How well do first-principles methods describe Gd3(BO3)2F3 (C2/c)?

Density
- experiment: 6.628 g/cm³ (single crystal, 293 K, X-ray density, single-crystal X-ray diffraction)
- calculated, DFT (r2SCAN): 6.63 g/cm³